First-principles data

(100)-oriented PHS2 surface (No. 33)
functional: DFT (r2SCAN)
ionization potential (IP): 6.15 eV

Ti4SiC2 (No. 194)
functional: DFT (r2SCAN)
enthalpy of formation: -0.80 eV atom⁻¹

LiMg6 (P63/m), (11-20) surface
functional: DFT (r2SCAN)
work function φ: 3.50 eV

MgMn2As2 (P-3m1), (01-11) surface
functional: DFT (r2SCAN)
surface energy per unit area: 0.96 J m⁻²